Calculated properties

crystal; space group; case; method; distance from the Cr atom to its nearest neighbour, S (charge +1) [Å]; displacement of the Cr atom from the lattice site (charge +1) [Å]; distance from the Cr atom to its nearest neighbour, S (charge 0) [Å]; displacement of the Cr atom from the lattice site (charge 0) [Å]; distance from the Cr atom to its nearest neighbour, S (charge -1) [Å]; displacement of the Cr atom from the lattice site (charge -1) [Å]
Zn4SeS3; P-43m; Cr on Zn's site, an ordered alloy; DD-RSH-CAM; 2.30; 0.15; 2.40; 0.11; 2.43; 0.21